crystal & symmetry & theory & elastic shear modulus [GPa] & elastic modulus [GPa] \\
\hline
Sc$_2$Os$_3$Al & P6$_3$/mmc & r2SCAN & 55 & 152 \\